Computed values

HSE06@PBE predicts that the (001) face of monoclinic HfO₂ (No. 14) (7.8 Å film) has a conduction band minimum below the vacuum level of 2.36 eV. When HfO2 (phase not stated) is measured, the electron affinity is 2.7 eV.
LDA gives the (001) face of InBi intermetallic (No. 129) (10.0 Å film) (remark: doubtful) a density of electronic states g(E) within roughly 0.2 eV on either side of the Fermi level of 0.354 states/eV per atom.
MACE-MPA-0 (machine-learned potential) gives Cu(Zn) in magnesium zinc oxide MgZnO₂ (No. 156) (1 in 9) a substitution energy of 2.16 eV.
LDA gives a (11-20) film of zirconium tungsten carbide ZrWC₂ (about 9 Å thick (on the ordered crystal's own axes), with Mo for the outermost W) a density of electronic states g(E) within roughly 0.2 eV on either side of the Fermi level of 0.589 states/eV per atom.
PBEsol gives the (010) surface of HfTiSi2 (P21/m) (7.4 Å film) a density of electronic states g(E) within roughly 0.2 eV on either side of the Fermi level of 0.605 states/eV per atom.
PBEsol predicts that alpha-GaF₃ has a theoretical largest gap near EF of 4.378 eV and a theoretical highest occupied to lowest unoccupied eigenvalue gap of 4.378 eV. Measurements on it find a band gap of 9.8 eV.
PBEsol gives the (100) surface of Ga4AlPAs4 (Imm2) (6.0 Å film) an ionization energy of 5.16 eV.
PBEsol gives the (110) face of silver tantalum sulfide AgTaS₃ (No. 63) (13.0 Å film) a vacuum work function of 5.31 eV.
r2SCAN+SOC gives Cl(C) in C1 Hf2 N1 (No. 2) (1 in 8) a density of electronic states g(E) within roughly 0.4 eV on either side of the Fermi level of 0.241 states/eV per atom.
MS2 predicts that Pt(Sc) (q = 0) in half-Heusler ScPtSb (No. 216) (24-atom cell, from the pure elements) (remark: doubtful: it includes the strain energy of another functional's geometry) has a formation energy of 4.60 eV.
EAM (force field) predicts that Pt₂AuAg intermetallic (No. 12) has a lowest optical-branch frequency at the BZ center (negative for an imaginary mode) of 64.68 cm^-1.
PBEsol predicts that the (100) surface of MnGaGe (P4/nmm) (9.9 Å film) has a net magnetic moment μ of 0.81 Bohr magnetons per atom.